Computed values

Crystal & Space group & System & Method & Remark & Result \\
\hline
Ni4 Pd1 Pt3 Sn8 & I4mm & - & PBEsol & - & formation energy -0.26 eV/atom \\
WTaAs3 & C2/m & - & r2SCAN & - & formation energy -0.25 eV/atom \\
rutile SnO2 & P42/mnm & Ru substituting for Sn, 1 in 8 & optB86b-vdW & doubtful: it includes the strain energy of another functional's geometry & substitution energy 2.77 eV \\
Al3 Mo2 Zn9 & P$\bar{3}$m1 & neutral Zn antisite on the Mo site ($\mathrm{Zn_{Mo}}$), 42 atoms per supercell & HISS & doubtful: the average over energy may be far from the value at the Fermi level itself, and can even change the other way & density of states within about 0.4 eV of the Fermi level 0.182 states/eV per atom \\